DFT results

- CsRh2Ge2 in I4/mmm, wavelength: 633, thickness: 10: r2SCAN+rVV10, from the optical spectrum free-carrier plasma energy 3.34 eV
- SrMgGa3 in I-4m2: r2SCAN, from the optical spectrum free-carrier plasma energy 4.50 eV
- Mg₂HfB₆ in P6/mmm: r2SCAN+rVV10, from the optical spectrum free-carrier plasma energy 5.18 eV
- BaPd2P2 in P4/mmm: r2SCAN, from the optical spectrum free-carrier plasma energy 4.47 eV
- BaRuP in P4/nmm: r2SCAN, from the optical spectrum free-carrier plasma energy 2.45 eV
- LuPdZn in P-62m, wavelength: 633, thickness: 10: PBE, from the optical spectrum free-carrier plasma energy 3.74 eV
- CaCuSb₂ in P4/nmm, wavelength: 633, thickness: 10: PBEsol, from the optical spectrum free-carrier plasma energy 4.88 eV
- B2 ZrPt: r2SCAN, from the optical spectrum free-carrier plasma energy 6.92 eV
- KBa₂Ge₂Cl in Cmmm, wavelength: 633, thickness: 10: r2SCAN, from the optical spectrum free-carrier plasma energy 1.81 eV
- Pt₃Al₅Si in P4/nmm: r2SCAN, from the optical spectrum free-carrier plasma energy 6.58 eV
- Sn₂Sb₃Te₂ in R-3m: r2SCAN, from the optical spectrum free-carrier plasma energy 5.88 eV
- Ni3GaAl3Si2 in I-4m2: r2SCAN, from the optical spectrum free-carrier plasma energy 6.91 eV
- Li2RhBi in F-43m, wavelength: 633, thickness: 10: PBEsol, from the optical spectrum free-carrier plasma energy 5.99 eV
- ScRu₃C in Pm-3m: r2SCAN, from the optical spectrum free-carrier plasma energy 4.39 eV
- CsGaAs in P-6m2: r2SCAN, from the optical spectrum free-carrier plasma energy 3.80 eV
- Li₂Ag₂Sn in R-3m: r2SCAN, from the optical spectrum free-carrier plasma energy 6.40 eV
- Mg2Au2InGa in P-4m2: r2SCAN, from the optical spectrum free-carrier plasma energy 7.35 eV
- Na2CaRhSi in P4/nmm: r2SCAN, from the optical spectrum free-carrier plasma energy 3.50 eV
- BaCuGa₃ in I4mm: r2SCAN+rVV10, from the optical spectrum free-carrier plasma energy 5.57 eV
- Na₁₁Hg₂Cd₂ in P-3m1: r2SCAN, from the optical spectrum free-carrier plasma energy 4.31 eV
- LiZr2N2Br2 in R-3m: r2SCAN, from the optical spectrum free-carrier plasma energy 2.03 eV
- Th₂SbN₂ in I4/mmm: r2SCAN+rVV10, from the optical spectrum free-carrier plasma energy 3.89 eV
- BaHfAs₂ in P6₃/mmc: r2SCAN+rVV10, from the optical spectrum free-carrier plasma energy 1.98 eV
- L21 MgNi₂Sb: r2SCAN, from the optical spectrum free-carrier plasma energy 5.72 eV
- BaIn2Ga2 in I4/mmm, wavelength: 633, thickness: 10: r2SCAN, from the optical spectrum free-carrier plasma energy 4.09 eV
- BiTi2NCl2 in P-3m1: r2SCAN, from the optical spectrum free-carrier plasma energy 5.94 eV
- LuIrGe in Pnma: r2SCAN, from the optical spectrum free-carrier plasma energy 2.48 eV
- Lu₄SeS₄ in I4/m: r2SCAN, from the optical spectrum free-carrier plasma energy 4.07 eV
- Ti₂SiC MAX phase, wavelength: 532, thickness: 10: PBEsol, from the optical spectrum free-carrier plasma energy 4.68 eV
- K₅Bi₄ in C2/m: r2SCAN+rVV10, from the optical spectrum free-carrier plasma energy 1.20 eV
- ThRu₂SiC in Cmcm: r2SCAN, from the optical spectrum free-carrier plasma energy 3.07 eV
- MgPt₂Al in P4/mmm: r2SCAN, from the optical spectrum free-carrier plasma energy 6.52 eV